- bare, unpassivated (111) Cu$_2$O, surface O atom (bonded to H, and to Si of the adsorbate; 2.0 Å above the adsorbate-free surface's top heavy atom) beside reacted SiH2(NHtBu)2 (split into C8H21N2Si (on Cu and O) and OH (with O from the slab, with no bond to the surface)), coverage 0.81 per nm²: r2SCAN+rVV10 (remark: another termination may be more stable; the surface is metastable, as it has a lower form; includes a rearrangement of the slab; other products may be lower) O-H bond distance 0.98 Å, r(O_surf–Si_ads) 1.63 Å
- amorphous HfO2 on amorphous In2O3, In atom (bonded to 5 O at 2.17 to 2.27 Å and 1 N at 2.20 Å; bonded to the added N; 2.1 Å into the amorphous In2O3 from the interface) at an O vacancy with added N (charge -1; at the interface) in a stack: PBEsol ΔSCF on HSE06 geometries (remark: atoms' shifts narrowly missed their lab check; one small model of the interface) In 3d binding energy shift relative to the average inside the defect-free amorphous In$_2$O$_3$ -0.86 eV, indium 3d chemical shift excluding final-state screening, referred to the average photoemission line inside the amorphous In$_2$O$_3$ film without the defect -0.79 eV, screening contribution to the In 3d binding-energy shift with respect to the average inside the a-In$_2$O$_3$ without the defect -0.07 eV
- reaction Cu(hfac)(cod)* → Cu(cod)* + hfac* on Al-terminated θ-CuAl2(001) precovered with 1.6 CH3CH(CH2)CH3 per nm², 1.83 nm² cell, cod: 1,5-cyclooctadiene, hfac: hexafluoroacetylacetonate: RPBE//rev-vdW-DF2 (remark: the layer has a lower arrangement that the search missed; the layer rearranges into a lower form than its reference; no saddle was found on the path; the top lies below the separated reactants or products) E$_{max}$(proposed path) − E(gas-phase reactant) -0.31 eV
- InGaZnO$_4$ (amorphous, low density, 5.53 g/cm³), random O atom, defect-free: r2SCAN with a full core hole (remark: such values missed their lab check; a learned potential made the glass) centre of gravity of the oxygen K-edge absorption spectrum in the range 528–548 eV (broadened by 1 eV, calibrated to the experimental ZnO peak), mean for the 5 sites with 2 Ga and 1 Zn nearest neighbours 538.71 eV, centre of gravity of the oxygen K-edge absorption spectrum in the range 528–548 eV (broadened by 1 eV, calibrated to the experimental ZnO peak), mean for the 5 sites with 1 Ga and 2 Zn nearest neighbours 538.67 eV, centre of gravity of the oxygen K-edge absorption spectrum in the range 528–548 eV (broadened by 1 eV, calibrated to the experimental ZnO peak), mean for the 4 sites with 1 Ga and 3 Zn nearest neighbours 538.59 eV, E$_{centroid}$ (O K-edge XAS, 528–548 eV, 1 eV broadening, calibrated to expt. ZnO peak, avg. of the 5 sites bonded to 2 In + 1 Ga + 1 Zn) 538.42 eV, centre of gravity of the oxygen K-edge absorption spectrum in the range 528–548 eV (broadened by 1 eV, calibrated to the experimental ZnO peak), mean for the 5 sites with 2 In and 2 Zn nearest neighbours 538.30 eV
- aqueous oxidation of the Si-H bond of Si(SiH$_3$)F$_2$-H (a cluster model of silicon) by H$_2$O$_2$ with HCl, 3 further explicit waters, etchant at 1 mol/L, its parts already together, multistep oxidation: LC-ωPBE-D3(BJ)/SMD//B3LYP-D4 (remark: this method missed its lab check) ΔG of the reactant complex vs. separated reactants (25 °C) 19.4 kJ mol⁻¹, Gibbs free energy of the intermediate (adduct) relative to the separated reactants at 25 °C 57.2 kJ mol⁻¹, Gibbs energy of the second transition state relative to the separated reactants (Si-O forms, H-O forms, Si-H breaks, O-O breaks and H transfer, 25 °C) 120.1 kJ/mol, free energy of the product complex with respect to the isolated reactants at 25 °C -452.1 kJ mol⁻¹
- zinc-blende SiGe, Se$_\text{Si}$, an ordered alloy, charge +1, spin 1/2, about Td symmetry: DD-PBE0 on HSE06 geometries integrated spin density summed over all Ge sites 0.69 electrons, integrated spin density summed over all Se sites 0.04 electrons, integrated spin density summed over all Si sites 0.27 electrons
- the aqueous cleavage of the B-O bond of BF2-OSi(OH)3 (a cluster model of borosilicate glass) by HF2⁻ with NH4⁺, 3 further explicit waters, etchant at 1 mol/L, its parts already together, associative path: ωB97M-V/SMD//B3LYP-D4 (remark: this method missed its lab check) electronic energy of the pre-reaction complex with respect to the separated reactants -58.9 kJ mol⁻¹, electronic energy ΔE of the first intermediate (an adduct) with the separated reactants as zero -134.6 kJ mol⁻¹, second-step (H transfer) transition-state electronic energy relative to the reactants at infinite separation -79.5 kJ mol⁻¹, electronic energy of the second intermediate (adduct) relative to the isolated reactants -94.1 kJ mol⁻¹, electronic energy ΔE of the product complex referenced to the free reactants -151.6 kJ mol⁻¹
- H$_3$PO$_4$ attack on a GaCl$_2$(H$_2$O)-NH$_2$ cluster representing GaN with Ga–N bond rupture in aqueous medium, 3 further explicit waters, etchant at 1 mol/L, a path on which the metal first binds the new group: ωB97M-V/C-PCM//B3LYP-D4 (remark: this method missed its lab check; includes the metal's uptake of water; the metal may hold too few waters) ΔG of the reactant complex vs. separated reactants (25 °C) -0.7 kJ mol⁻¹, ΔG(separated reactants → intermediate) at 25 °C, with the bond still intact and a new ligand other than water on the metal -23.0 kJ mol⁻¹, Gibbs free energy change ΔG on going from the separated reactants to the second TS (Ga–N scission) at 25 °C 25.3 kJ mol⁻¹